First-principles data

Calculations on a surface Rh atom (bonded to 9 Rh, and to O of the adsorbate; 0.1 Å above the adsorbate-free surface's top heavy atom; one of 3 alike) beside adsorbed atomic O on clean Rh(111) (adsorbate coverage of 1.01 per nm²) with r²SCAN+rVV10 yield a shortest Rh-Rh bond distance of 2.64 angstrom, a longest Rh-Rh bond distance of 2.74 angstrom and a r(Rh_surf–O_ads) of 1.98 angstrom.